Relaxed structures from a DFT study of As on Mg's site in Mg3CdTe4 (P-43m)

They can include metastable forms and reference structures, such as a clean host or a free molecule. Learned potentials proposed many of the starting structures, and made any amorphous part.

A periodic cell (AsCd6Mg17Te24, charge +3), relaxed in r2SCAN+rVV10:
48
Lattice="6.4584 -6.4584 6.4584 6.4584 -6.4584 -6.4584 6.4584 12.9167 0" pbc="T T T"
Te 7.979 -4.767 -4.751
Te 8.076 1.683 -4.771
Te 11.308 4.774 -4.776
Mg 9.748 0.028 -3.347
Mg 9.641 6.424 -3.346
As 6.458 -3.231 -3.209
Mg 12.947 3.135 -3.229
Mg 9.706 -6.503 -3.107
Te 4.923 -4.768 -1.679
Te 7.998 -1.696 -1.685
Te 11.326 -4.872 -1.605
Te 14.577 -1.659 -1.634
Te 11.273 1.57 -1.64
Te 4.799 1.697 -1.608
Te 14.583 4.749 -1.602
Te 8.108 4.876 -1.647
Mg 9.687 3.224 -0.077
Cd 6.563 -6.537 0.037
Cd 13.1 -6.408 -0.036
Mg 9.74 -3.335 0.032
Mg 16.152 -3.234 0.007
Mg 3.172 -3.133 0.033
Cd 19.213 -0.054 -0.037
Cd 12.947 -0.026 -0.025
Cd 6.355 0.066 0.036
Mg 16.129 3.09 0.011
Mg 3.258 3.361 0.001
Cd 6.444 6.474 -0.029
Te 8.114 -4.858 1.645
Te 4.794 -1.603 1.645
Te 11.244 -1.616 1.571
Te 8.127 1.602 1.566
Te 11.242 4.851 1.565
Te 8.132 8.066 1.581
Te 11.406 -8.15 1.708
Te 14.494 1.653 1.664
Te 4.891 4.796 1.659
Mg 6.457 -3.228 3.214
Mg 12.885 -3.142 3.225
Mg 9.711 0.015 3.208
Mg 6.53 3.181 3.228
Mg 12.846 3.268 3.225
Mg 9.668 6.439 3.218
Mg 9.667 -6.419 3.344
Te 8.054 -8.055 4.843
Te 4.821 -4.817 4.782
Te 8.106 -1.645 4.777
Te 11.263 1.643 4.821

A periodic cell (AsCd6Mg17Te24, charge +1), relaxed in r2SCAN+rVV10:
48
Lattice="6.4584 -6.4584 6.4584 6.4584 -6.4584 -6.4584 6.4584 12.9167 0" pbc="T T T"
Te 8.112 -4.865 -4.863
Te 11.311 -1.645 -4.826
Te 8.098 1.651 -4.813
Te 11.299 4.797 -4.813
Mg 9.716 0.006 -3.28
Mg 9.682 6.437 -3.275
Mg 9.717 -6.494 -3.192
As 6.484 -3.25 -3.248
Mg 12.926 3.187 -3.228
Te 4.852 -4.84 -1.631
Te 11.306 -4.844 -1.636
Te 8.091 -1.635 -1.635
Te 14.568 -1.649 -1.642
Te 4.828 1.648 -1.647
Te 11.276 1.612 -1.636
Te 8.108 4.833 -1.643
Te 14.578 4.78 -1.637
Cd 6.522 -6.507 0.01
Cd 13 -6.437 -0.029
Mg 9.715 -3.278 0.002
Mg 3.216 -3.21 0.006
Mg 16.158 -3.233 -0.008
Cd 6.417 0.024 0.015
Cd 12.929 -0.018 -0.024
Mg 9.686 3.222 -0.02
Mg 16.149 3.162 -0.008
Mg 3.262 3.269 -0.017
Cd 6.465 6.464 -0.019
Te 11.317 -8.095 1.615
Te 8.118 -4.848 1.633
Te 4.83 -1.649 1.632
Te 11.274 -1.638 1.604
Te 8.1 1.621 1.615
Te 14.544 1.625 1.633
Te 11.278 4.827 1.604
Te 8.112 8.082 1.618
Mg 6.476 -3.248 3.22
Mg 12.92 -3.196 3.216
Mg 9.697 -0.004 3.21
Mg 6.484 3.217 3.224
Mg 12.889 3.217 3.205
Mg 9.688 6.445 3.216
Mg 9.69 -6.465 3.262
Te 4.836 -4.836 4.801
Te 8.108 -1.649 4.8
Te 11.275 1.626 4.814
Te 14.55 4.799 4.803
Cd 12.87 6.402 6.418

A periodic cell (AsCd6Mg17Te24, charge -1), relaxed in r2SCAN+rVV10:
48
Lattice="6.4584 -6.4584 6.4584 6.4584 -6.4584 -6.4584 6.4584 12.9167 0" pbc="T T T"
Te 8.024 -4.913 -4.882
Te 11.334 4.803 -4.853
Te 11.274 -1.571 -4.824
Te 8.095 1.669 -4.776
As 5.654 -3.842 -3.815
Mg 9.894 6.676 -3.373
Mg 9.616 -6.454 -3.154
Mg 12.913 3.234 -3.183
Mg 6.449 3.269 -3.183
Mg 9.599 -0.06 -3.139
Te 7.964 -1.737 -1.744
Te 8.175 4.909 -1.746
Te 8.186 11.185 -1.725
Te 11.24 -4.759 -1.65
Te 14.543 -1.651 -1.644
Te 11.239 1.635 -1.643
Te 14.647 4.684 -1.565
Te 4.845 1.692 -1.532
Te 11.248 7.928 -1.35
Cd 12.983 -6.333 -0.068
Mg 9.6 -3.118 -0.062
Cd 6.593 -0.048 -0.054
Mg 16.135 -3.225 0.029
Cd 12.851 -0.039 -0.041
Mg 9.666 3.289 -0.043
Cd 6.526 6.427 -0.045
Cd 6.649 -6.57 0.089
Mg 3.26 -3.194 0.088
Mg 3.187 3.268 0.066
Mg 9.872 -9.853 0.197
Te 11.202 -7.854 1.501
Te 11.253 -1.646 1.642
Te 14.457 1.593 1.607
Te 8.106 1.677 1.626
Te 8.127 -4.768 1.678
Te 4.822 -1.53 1.665
Te 11.283 4.811 1.652
Te 8.07 8.104 1.655
Mg 6.419 -3.196 3.214
Mg 9.688 0.025 3.214
Mg 6.425 3.244 3.192
Mg 12.881 3.187 3.227
Mg 9.674 6.458 3.217
Mg 9.728 -6.363 3.297
Te 8.089 -1.616 4.815
Te 11.321 8.038 4.796
Te 11.267 1.622 4.858
Cd 12.981 6.333 6.339

A periodic cell (AsCd6Mg17Te24, charge -3), relaxed in r2SCAN+rVV10:
48
Lattice="6.4584 -6.4584 6.4584 6.4584 -6.4584 -6.4584 6.4584 12.9167 0" pbc="T T T"
Cd 6.529 -6.289 -6.372
Te 11.253 -1.615 -4.843
Te 11.235 4.948 -4.845
Te 8.023 -4.642 -4.73
Mg 9.694 -6.38 -3.45
Mg 12.869 3.33 -3.278
Mg 9.572 -0.005 -3.243
Mg 9.814 6.816 -3.229
As 4.668 -4.013 -2.519
Te 8.257 -8.127 -1.763
Te 7.99 -1.711 -1.817
Te 14.565 -1.545 -1.751
Te 8.026 4.906 -1.793
Te 11.295 -4.814 -1.728
Te 11.18 1.734 -1.739
Te 4.887 1.647 -1.624
Te 11.038 7.035 -0.596
Mg 3.439 -3.243 -0.382
Mg 9.633 -3.148 -0.182
Cd 12.836 0.073 -0.16
Cd 6.626 -0.048 -0.086
Mg 9.737 3.476 -0.073
Mg 9.79 -9.651 -0.016
Cd 12.833 -6.504 -0.039
Mg 16.147 -3.123 -0.042
Mg 3.186 3.163 -0.003
Cd 6.524 6.444 0.053
Cd 6.952 -6.788 0.33
Te 14.52 -4.775 1.53
Te 4.873 -1.636 1.514
Te 11.25 -1.593 1.519
Te 14.486 1.643 1.456
Te 8.152 1.73 1.545
Te 11.383 -8.163 1.638
Te 8.066 8.254 1.577
Te 8.318 -4.772 1.705
Te 11.385 4.577 1.902
Mg 9.752 6.548 3.037
Mg 6.482 -3.219 3.143
Mg 9.843 -6.554 3.228
Mg 12.861 -3.206 3.154
Mg 9.704 0.063 3.163
Mg 6.472 3.252 3.168
Mg 13.123 3.077 3.405
Te 4.859 -4.81 4.746
Te 8.124 -1.606 4.756
Te 8.059 -7.951 4.868
Te 11.281 1.594 4.891

A periodic cell (AsCd6Mg17Te24, charge -2, atomic moments summing to 0.5 μB), relaxed in r2SCAN+rVV10:
48
Lattice="6.4584 -6.4584 6.4584 6.4584 -6.4584 -6.4584 6.4584 12.9167 0" pbc="T T T"
Te 11.266 -1.603 -4.853
Te 11.294 4.908 -4.87
Te 7.97 -4.674 -4.708
Mg 9.67 -6.374 -3.407
Mg 12.881 3.28 -3.262
Mg 9.858 6.725 -3.301
Mg 9.571 -0.046 -3.227
As 4.585 -3.832 -2.664
Te 7.955 -1.75 -1.814
Te 8.064 4.892 -1.79
Te 8.228 -8.141 -1.732
Te 11.277 -4.795 -1.721
Te 14.563 -1.572 -1.72
Te 11.206 1.676 -1.72
Te 4.861 1.648 -1.593
Te 11.063 7.203 -0.784
Mg 3.477 -3.188 -0.241
Mg 9.633 -3.135 -0.165
Cd 12.893 -6.436 -0.079
Cd 6.633 -0.036 -0.099
Cd 12.861 0.044 -0.111
Mg 9.697 3.37 -0.085
Mg 9.804 -9.664 -0.009
Mg 16.139 -3.152 -0.022
Cd 0.135 0.105 0.042
Mg 3.167 3.162 0.049
Cd 6.533 6.451 0.024
Cd 6.936 -6.766 0.32
Te 11.259 -1.612 1.544
Te 14.5 1.654 1.504
Te 11.385 -8.085 1.573
Te 14.533 -4.78 1.576
Te 4.9 -1.596 1.569
Te 8.141 1.708 1.574
Te 8.1 8.231 1.582
Te 8.276 -4.766 1.7
Te 11.354 4.676 1.777
Mg 9.722 6.539 3.117
Mg 9.848 -6.519 3.214
Mg 6.484 -3.212 3.188
Mg 12.861 -3.22 3.188
Mg 9.704 0.035 3.174
Mg 6.457 3.259 3.17
Mg 13.004 3.117 3.338
Te 8.1 -8.036 4.81
Te 4.881 -4.835 4.775
Te 8.138 -1.62 4.781
Te 11.268 1.602 4.876

A periodic cell (AsCd6Mg17Te24, atomic moments summing to 0.5 μB), relaxed in r2SCAN+rVV10:
48
Lattice="6.4584 -6.4584 6.4584 6.4584 -6.4584 -6.4584 6.4584 12.9167 0" pbc="T T T"
Te 8.194 -4.897 -4.924
Te 11.298 -1.593 -4.807
Te 8.137 1.657 -4.796
Te 11.32 4.832 -4.826
As 6.077 -3.608 -3.612
Mg 9.728 -6.468 -3.184
Mg 9.644 -0.046 -3.168
Mg 12.907 3.203 -3.227
Mg 9.695 6.432 -3.227
Te 1.683 -1.683 -1.675
Te 8.001 -1.729 -1.725
Te 11.284 -4.78 -1.632
Te 14.573 -1.65 -1.637
Te 4.856 1.639 -1.602
Te 11.281 1.615 -1.627
Te 8.095 4.802 -1.637
Te 14.561 4.798 -1.649
Te 11.229 7.973 -1.491
Cd 13.009 -6.359 -0.052
Mg 9.65 -3.161 -0.041
Mg 16.177 -3.222 0.007
Cd 6.546 -0.042 -0.042
Cd 12.937 -0.012 -0.01
Mg 9.7 3.222 -0.002
Mg 16.163 3.204 -0.02
Mg 3.287 3.297 -0.018
Cd 6.495 6.459 0
Cd 6.552 -6.514 0.074
Mg 3.242 -3.198 0.057
Te 11.243 -7.966 1.505
Te 8.135 -4.803 1.65
Te 4.856 -1.603 1.646
Te 11.287 -1.63 1.622
Te 8.101 1.637 1.63
Te 14.585 1.616 1.626
Te 11.299 4.799 1.65
Te 8.113 8.089 1.652
Mg 6.467 -3.228 3.225
Mg 12.906 -3.231 3.22
Mg 9.708 0.015 3.214
Mg 6.465 3.239 3.209
Mg 12.933 3.186 3.217
Mg 9.71 6.447 3.236
Mg 9.712 -6.422 3.267
Te 4.86 -4.842 4.825
Te 8.11 -1.621 4.807
Te 11.3 1.625 4.833
Cd 12.958 6.399 6.404

A periodic cell (AsCd6Mg17Te24, charge +2, atomic moments summing to 0.6 μB), relaxed in r2SCAN+rVV10:
48
Lattice="6.4584 -6.4584 6.4584 6.4584 -6.4584 -6.4584 6.4584 12.9167 0" pbc="T T T"
Te 8.031 -4.81 -4.807
Te 8.081 1.665 -4.787
Te 11.298 4.784 -4.789
Mg 9.728 0.011 -3.314
Mg 9.66 6.438 -3.307
As 6.454 -3.226 -3.232
Mg 12.939 3.154 -3.238
Mg 9.698 -6.481 -3.15
Te 4.882 -4.8 -1.653
Te 8.036 -1.654 -1.658
Te 8.105 4.852 -1.651
Te 11.315 -4.846 -1.629
Te 14.579 -1.655 -1.641
Te 11.281 1.583 -1.645
Te 4.793 1.681 -1.62
Te 14.576 4.769 -1.625
Mg 9.691 3.219 -0.062
Cd 6.541 -6.525 0.027
Cd 13.041 -6.415 -0.036
Mg 9.721 -3.3 0.007
Mg 3.188 -3.16 0.008
Mg 16.151 -3.238 0.004
Cd 12.944 -0.026 -0.024
Cd 19.254 -0.048 -0.031
Cd 6.373 0.052 0.025
Mg 16.132 3.136 0.004
Mg 3.241 3.323 0.003
Cd 6.451 6.471 -0.035
Te 8.102 -4.837 1.633
Te 4.794 -1.613 1.637
Te 11.257 -1.63 1.583
Te 8.116 1.609 1.579
Te 4.873 4.806 1.642
Te 11.257 4.837 1.58
Te 8.126 8.073 1.587
Te 11.339 -8.098 1.654
Te 14.516 1.643 1.65
Mg 6.45 -3.222 3.217
Mg 12.891 -3.174 3.224
Mg 9.705 0.004 3.201
Mg 6.517 3.203 3.215
Mg 12.865 3.248 3.218
Mg 9.679 6.444 3.211
Mg 9.661 -6.423 3.302
Te 4.819 -4.817 4.791
Te 8.101 -1.64 4.786
Te 11.263 1.636 4.813
Te 14.518 4.847 4.823

A periodic cell (AsCd6Mg17Te24, atomic moments summing to 0.5 μB), relaxed in r2SCAN+rVV10 with forces of up to 0.11 eV/Å left:
48
Lattice="6.4584 -6.4584 6.4584 6.4584 -6.4584 -6.4584 6.4584 12.9167 0" pbc="T T T"
Te 8.097 -4.997 -4.917
Te 11.239 -1.644 -4.823
Te 8.042 1.589 -4.802
Te 11.218 4.764 -4.782
As 6.862 -2.826 -3.642
Mg 9.657 -6.54 -3.157
Mg 12.9 -3.21 -3.24
Mg 9.674 -0.01 -3.202
Mg 6.465 3.226 -3.191
Mg 12.92 3.186 -3.247
Mg 9.751 6.502 -3.147
Te 4.959 -4.706 -1.759
Te 11.23 -4.796 -1.674
Te 14.533 -1.654 -1.618
Te 4.806 1.628 -1.616
Te 11.288 1.619 -1.625
Te 8.113 4.823 -1.617
Te 14.499 4.772 -1.597
Te 8.091 11.211 -1.622
Te 8.155 -1.552 -1.453
Cd 12.872 -6.421 -0.061
Cd 12.829 6.503 -0.063
Mg 9.747 9.59 -0.051
Mg 16.098 -3.276 0.023
Cd 12.893 -0.03 0.021
Mg 16.076 3.124 -0.017
Mg 3.188 3.204 0.02
Mg 9.683 3.206 0.009
Cd 6.437 6.432 -0.007
Mg 9.69 -3.292 0.086
Cd 6.365 0.017 0.092
Te 11.15 -8.032 1.514
Te 11.279 4.818 1.619
Te 8.096 8.06 1.607
Te 8.057 -4.883 1.659
Te 4.773 -1.687 1.667
Te 11.271 -1.657 1.679
Te 8.08 1.628 1.661
Te 14.536 1.57 1.673
Mg 6.448 -3.259 3.236
Mg 12.9 3.208 3.212
Mg 9.662 6.417 3.215
Mg 9.648 -6.471 3.288
Mg 9.665 -0.02 3.257
Te 8.058 -1.656 4.842
Te 11.262 1.627 4.833
Te 11.264 8.045 4.814
Cd 12.804 6.304 6.406

A periodic cell (AsCd6Mg17Te24, charge -2, atomic moments summing to 0.5 μB), relaxed in r2SCAN+rVV10 with forces of up to 0.11 eV/Å left:
48
Lattice="6.4584 -6.4584 6.4584 6.4584 -6.4584 -6.4584 6.4584 12.9167 0" pbc="T T T"
Te 11.307 4.85 -4.891
Te 11.262 -1.581 -4.846
Te 7.944 -4.688 -4.717
Mg 9.989 6.873 -3.477
Mg 9.619 -6.353 -3.319
Mg 9.587 -0.022 -3.201
Mg 12.843 3.282 -3.191
As 5.084 -3.937 -3.037
Te 7.985 -1.707 -1.774
Te 8.12 4.912 -1.816
Te 8.158 -8.112 -1.67
Te 11.245 -4.754 -1.689
Te 14.526 -1.603 -1.661
Te 11.185 1.675 -1.654
Te 1.739 -1.672 -1.649
Te 4.839 1.662 -1.562
Te 10.988 7.426 -0.878
Cd 12.885 -6.403 -0.082
Mg 9.602 -3.124 -0.102
Cd 6.606 -0.031 -0.078
Cd 12.814 0.005 -0.062
Mg 9.646 3.373 -0.055
Mg 9.757 -9.667 0.035
Mg 3.332 -3.224 0.041
Mg 16.113 -3.198 0.007
Cd 0.177 0.017 0.027
Cd 6.556 6.408 -0.017
Mg 3.158 3.193 0.076
Cd 6.768 -6.66 0.292
Te 11.329 -8.021 1.543
Te 14.433 1.671 1.516
Te 14.507 -4.789 1.617
Te 11.236 -1.632 1.611
Te 4.864 -1.549 1.641
Te 8.11 1.705 1.607
Te 8.208 -4.758 1.733
Te 8.025 8.156 1.697
Te 11.301 4.713 1.791
Mg 9.828 -6.476 3.225
Mg 6.437 -3.202 3.241
Mg 9.683 0.039 3.202
Mg 6.426 3.27 3.184
Mg 9.695 6.511 3.216
Mg 12.876 -3.208 3.252
Mg 12.949 3.141 3.339
Te 4.872 -4.853 4.844
Te 8.115 -1.609 4.808
Te 11.261 1.593 4.894

A periodic cell (AsCd6Mg17Te24, charge -2, atomic moments summing to 0.5 μB), relaxed in r2SCAN+rVV10:
48
Lattice="6.4584 -6.4584 6.4584 6.4584 -6.4584 -6.4584 6.4584 12.9167 0" pbc="T T T"
Te 11.27 4.837 -4.868
Te 11.258 -1.661 -4.821
Te 8.076 1.554 -4.803
Te 7.914 -4.714 -4.746
Mg 9.582 -6.337 -3.327
Mg 12.947 3.306 -3.265
Mg 9.763 0.006 -3.191
Mg 9.744 6.496 -3.198
Mg 6.563 3.189 -3.123
As 6.725 -2.044 -2.646
Te 8.089 -8.035 -1.666
Te 11.302 -4.849 -1.673
Te 4.878 -4.735 -1.742
Te 4.685 1.759 -1.67
Te 1.68 -1.659 -1.634
Te 14.539 -1.622 -1.584
Te 11.353 1.751 -1.632
Te 8.178 4.823 -1.582
Te 8.739 -1.198 -0.991
Cd 5.766 -0.644 -0.691
Mg 16.102 3.223 -0.06
Cd 12.795 6.492 -0.098
Cd 12.826 -6.544 0
Mg 16.119 -3.266 0.035
Cd 0.117 0.03 0.013
Cd 12.857 0.015 0.019
Cd 6.411 6.405 -0.033
Mg 9.707 9.56 -0.018
Mg 9.643 3.144 0.121
Mg 3.09 3.194 0.087
Mg 9.881 -3.36 0.157
Te 11.158 -8.109 1.575
Te 8.012 -4.831 1.6
Te 7.929 1.596 1.593
Te 14.545 1.625 1.636
Te 8.039 8.04 1.631
Te 4.704 -1.668 1.685
Te 11.283 4.819 1.651
Te 11.402 -1.642 1.793
Mg 9.599 0.061 3.147
Mg 9.659 -6.436 3.156
Mg 6.447 -3.199 3.219
Mg 6.504 3.234 3.23
Mg 12.934 3.237 3.242
Mg 9.674 6.446 3.241
Te 8.09 -1.614 4.811
Te 11.256 1.631 4.808
Te 11.289 8.071 4.809

A periodic cell (AsCd6Mg17Te24, charge -3), relaxed in r2SCAN+rVV10 with forces of up to 0.11 eV/Å left:
48
Lattice="6.4584 -6.4584 6.4584 6.4584 -6.4584 -6.4584 6.4584 12.9167 0" pbc="T T T"
Te 11.247 4.859 -4.911
Te 11.127 -1.587 -4.787
Te 7.933 -4.729 -4.709
Mg 9.607 -6.454 -3.406
Mg 12.82 -3.204 -3.263
Mg 12.868 3.272 -3.279
Mg 9.696 6.491 -3.204
Mg 9.29 -0.132 -3.138
Mg 6.635 3.076 -3.039
As 7.257 -1.619 -2.489
Te 4.881 -4.767 -1.795
Te 11.293 -4.964 -1.719
Te 14.478 -1.577 -1.701
Te 11.201 1.698 -1.737
Te 4.583 1.774 -1.699
Te 14.557 4.805 -1.698
Te 8.088 11.202 -1.621
Te 8.145 4.847 -1.532
Te 9.141 -1.373 -0.567
Cd 6.229 -0.254 -0.55
Cd 12.804 6.471 -0.175
Mg 16.115 -3.182 -0.106
Mg 9.748 9.545 -0.075
Mg 9.729 -9.653 -0.016
Cd 12.845 -6.563 0.02
Cd 12.756 0.017 -0.049
Cd 0.127 0.069 0.01
Cd 6.299 6.425 -0.03
Mg 3.047 3.224 0.083
Mg 9.656 3.155 0.084
Mg 10.077 -3.634 0.371
Te 14.546 -4.775 1.505
Te 4.808 -1.666 1.539
Te 7.845 1.638 1.521
Te 8.038 -5.021 1.65
Te 14.53 1.619 1.565
Te 11.287 4.814 1.627
Te 8.01 8.077 1.574
Te 11.343 -8.211 1.67
Te 11.574 -1.68 1.906
Mg 9.541 -0.055 2.959
Mg 6.468 -3.242 3.131
Mg 9.723 -6.602 3.19
Mg 12.917 3.193 3.209
Mg 9.654 6.48 3.168
Te 8.059 -1.628 4.748
Te 11.17 1.594 4.698
Te 11.287 8.075 4.767

A periodic cell (AsCd6Mg17Te24, charge -1), relaxed in r2SCAN+rVV10:
48
Lattice="6.4584 -6.4584 6.4584 6.4584 -6.4584 -6.4584 6.4584 12.9167 0" pbc="T T T"
Te 8.039 -4.92 -4.898
Te 11.355 4.781 -4.887
Te 11.289 -1.571 -4.83
Te 8.09 1.657 -4.78
As 5.695 -3.914 -3.724
Mg 10.073 6.813 -3.481
Mg 9.646 -6.436 -3.173
Mg 12.907 3.209 -3.204
Mg 6.496 3.296 -3.166
Mg 9.614 -0.05 -3.144
Te 8.251 4.955 -1.797
Te 1.772 -1.748 -1.735
Te 7.989 -1.728 -1.735
Te 11.251 -4.763 -1.633
Te 14.55 -1.657 -1.645
Te 11.247 1.636 -1.633
Te 14.613 4.729 -1.617
Te 4.871 1.699 -1.538
Te 11.27 7.897 -1.258
Cd 12.971 -6.368 -0.053
Cd 6.607 -0.04 -0.053
Mg 9.669 3.316 -0.058
Cd 6.57 6.392 -0.067
Mg 16.134 -3.246 0.018
Mg 9.615 -3.117 -0.047
Cd 12.863 -0.044 -0.041
Mg 3.273 -3.197 0.113
Mg 16.244 3.126 0.081
Mg 3.201 3.279 0.052
Cd 6.675 -6.595 0.161
Te 11.233 -7.959 1.507
Te 11.272 -1.645 1.65
Te 14.486 1.604 1.578
Te 8.116 1.694 1.618
Te 8.17 -4.783 1.706
Te 4.848 -1.533 1.672
Te 11.301 4.779 1.685
Te 8.085 8.083 1.66
Mg 6.438 -3.209 3.222
Mg 9.7 0.039 3.201
Mg 6.427 3.242 3.195
Mg 12.914 3.156 3.243
Mg 9.698 6.451 3.23
Mg 9.795 -6.393 3.284
Te 4.88 -4.881 4.813
Te 8.102 -1.607 4.804
Te 11.287 1.603 4.867
Cd 13.019 6.305 6.32

A periodic cell (AsCd6Mg17Te24, charge -2, atomic moments summing to 0.5 μB), relaxed in r2SCAN+rVV10 with forces of up to 0.13 eV/Å left:
48
Lattice="6.4584 -6.4584 6.4584 6.4584 -6.4584 -6.4584 6.4584 12.9167 0" pbc="T T T"
Te 11.365 4.823 -4.909
Te 8.011 -4.722 -4.77
Mg 10.029 6.849 -3.511
Mg 9.645 -6.375 -3.316
Mg 9.599 -0.042 -3.214
Mg 12.885 3.265 -3.184
As 5.197 -4.005 -3.148
Te 7.994 -1.734 -1.794
Te 8.169 4.918 -1.835
Te 8.202 -8.137 -1.659
Te 11.26 -4.745 -1.713
Te 1.792 -1.701 -1.68
Te 14.564 -1.628 -1.677
Te 11.203 1.658 -1.673
Te 4.882 1.666 -1.597
Te 11.015 7.498 -0.927
Cd 12.92 -6.387 -0.131
Mg 9.62 -3.128 -0.114
Cd 6.619 -0.046 -0.106
Cd 12.85 -0.007 -0.098
Mg 9.67 3.36 -0.071
Cd 6.579 6.4 -0.051
Mg 16.161 -3.213 -0.006
Cd 0.221 -0.011 -0.014
Mg 3.206 3.193 0.043
Mg 9.822 -9.69 0.066
Mg 3.308 -3.225 0.106
Cd 6.77 -6.645 0.241
Te 11.395 -8.006 1.521
Te 14.464 1.647 1.495
Te 14.546 -4.795 1.594
Te 4.897 -1.556 1.644
Te 11.273 -1.64 1.581
Te 8.131 1.69 1.582
Te 4.834 4.876 1.594
Te 8.238 -4.779 1.714
Te 8.047 8.115 1.704
Te 11.33 4.718 1.754
Mg 9.873 -6.485 3.203
Mg 6.48 -3.22 3.225
Mg 12.925 -3.202 3.221
Mg 9.719 0.031 3.169
Mg 6.453 3.26 3.158
Mg 9.736 6.488 3.217
Mg 12.981 3.137 3.298
Te 4.909 -4.864 4.835
Te 8.153 -1.613 4.779
Te 11.296 1.592 4.859

A periodic cell (AsCd6Mg17Te24, charge -2, atomic moments summing to 0.5 μB), relaxed in r2SCAN+rVV10 with forces of up to 0.11 eV/Å left:
48
Lattice="6.4584 -6.4584 6.4584 6.4584 -6.4584 -6.4584 6.4584 12.9167 0" pbc="T T T"
Te 11.278 -1.566 -4.868
Te 11.359 4.851 -4.865
Te 7.992 -4.749 -4.722
Mg 9.957 6.884 -3.528
As 5.095 -3.771 -3.402
Mg 9.601 -6.437 -3.25
Mg 9.568 -0.059 -3.214
Mg 6.453 3.264 -3.211
Mg 12.911 3.28 -3.164
Te 7.961 -1.748 -1.787
Te 8.17 4.923 -1.813
Te 11.233 -4.727 -1.731
Te 1.774 -1.715 -1.68
Te 14.549 -1.637 -1.672
Te 11.184 1.654 -1.697
Te 8.283 -8.274 -1.572
Te 4.86 1.675 -1.571
Te 11.126 7.599 -1.118
Cd 12.99 -6.305 -0.198
Mg 9.568 -3.163 -0.094
Cd 6.59 -0.064 -0.091
Cd 12.767 -0.062 -0.126
Mg 9.66 3.34 -0.067
Cd 6.565 6.417 -0.061
Mg 16.165 -3.182 0.022
Cd 0.223 -0.026 0
Cd 6.766 -6.686 0.146
Mg 3.318 -3.259 0.074
Mg 3.183 3.178 0.088
Mg 9.926 -9.893 0.363
Te 11.302 -7.796 1.424
Te 14.319 1.586 1.536
Te 14.545 -4.77 1.609
Te 11.229 -1.675 1.598
Te 4.857 -1.563 1.648
Te 8.114 1.678 1.587
Te 8.136 -4.786 1.709
Te 11.293 4.774 1.714
Te 8.051 8.118 1.683
Mg 6.438 3.268 3.145
Mg 9.799 -6.424 3.235
Mg 9.706 0.029 3.181
Mg 9.711 6.502 3.232
Mg 6.421 -3.211 3.25
Mg 12.913 3.187 3.293
Te 8.148 -1.634 4.788
Te 4.897 -4.886 4.873
Te 11.265 1.612 4.869

A periodic cell (AsCd12Mg35Te48, charge +1), relaxed in r2SCAN+rVV10:
96
Lattice="6.4584 12.9167 6.4584 6.4584 6.4584 -12.9167 -6.4584 12.9167 -6.4584" pbc="T T T"
Te 1.636 17.725 -14.555
Te 4.813 27.458 -14.551
Mg 3.241 16.143 -12.909
Cd 0.057 19.333 -12.87
Mg 3.252 22.563 -12.898
Te 4.847 11.302 -11.301
Te 1.651 14.536 -11.283
Te -1.634 17.732 -11.283
Te 4.824 17.748 -11.284
Te 1.638 21.014 -11.265
Te 4.82 24.197 -11.294
As 6.468 9.675 -9.69
Mg 0.011 16.137 -9.687
Mg 6.463 16.169 -9.688
Mg 3.238 19.371 -9.674
Mg 0.005 22.604 -9.663
Mg 6.461 22.604 -9.689
Mg 3.233 25.821 -9.681
Mg 6.462 29.04 -9.69
Mg 3.219 12.933 -9.647
Te 4.832 8.073 -8.067
Te 1.632 11.277 -8.101
Te 8.079 11.301 -8.078
Te -1.642 14.546 -8.096
Te 4.825 14.57 -8.1
Te 1.632 17.737 -8.094
Te 8.099 17.747 -8.089
Te 4.826 21.017 -8.094
Te 1.639 24.198 -8.086
Te 8.104 24.197 -8.086
Te 4.825 27.464 -8.096
Cd 0.009 12.926 -6.458
Mg 9.684 16.144 -6.465
Mg -3.196 16.184 -6.485
Mg 3.232 16.161 -6.451
Cd 0.011 19.383 -6.46
Cd 6.454 19.378 -6.464
Mg 3.228 22.599 -6.455
Mg 9.673 22.565 -6.479
Cd 6.456 25.83 -6.459
Mg 3.231 29.053 -6.462
Mg 3.211 9.731 -6.435
Cd 6.404 12.966 -6.414
Te -4.811 14.524 -4.855
Te 1.646 8.091 -4.836
Te -1.63 11.281 -4.834
Te 4.83 11.278 -4.81
Te 1.649 14.55 -4.829
Te 8.107 14.547 -4.821
Te -1.621 17.735 -4.823
Te 4.837 17.742 -4.822
Te 11.288 17.728 -4.822
Te 1.638 21.006 -4.817
Te 8.094 21.013 -4.82
Te 4.825 24.197 -4.828
Mg -3.203 19.39 -3.271
Mg 9.671 19.353 -3.267
Mg 3.239 6.463 -3.232
Mg 0.01 9.688 -3.235
Mg -3.197 12.885 -3.196
Mg 3.231 12.922 -3.219
Mg 0.02 16.143 -3.231
Mg 6.466 16.149 -3.228
Mg 3.232 19.368 -3.232
Mg -0.005 22.594 -3.234
Mg 6.446 22.601 -3.234
Mg 3.229 25.827 -3.241
Te 1.637 4.815 -1.651
Te -1.637 8.091 -1.642
Te 4.821 8.09 -1.631
Te 1.635 11.281 -1.637
Te -1.628 14.554 -1.644
Te 4.832 14.555 -1.64
Te 1.639 17.738 -1.637
Te 8.107 17.746 -1.633
Te 4.823 21.007 -1.641
Te 1.642 24.189 -1.64
Cd 0.065 6.507 -0.046
Mg 3.24 9.7 -0.003
Cd 0.011 12.919 0.004
Cd 6.458 12.917 -0.003
Mg 3.233 16.142 -0.007
Cd 0.01 19.372 -0.004
Cd 6.455 19.376 -0.007
Mg 3.234 22.593 -0.003
Te 1.642 8.109 1.642
Te 4.83 11.281 1.636
Te 8.099 14.548 1.63
Te 1.638 14.558 1.634
Te 4.826 17.739 1.624
Te 1.643 21.005 1.635
Mg 3.224 12.91 3.215
Mg 6.459 16.142 3.204
Mg 3.233 19.363 3.22
Te 4.824 14.554 4.806
Cd 6.412 12.873 6.408
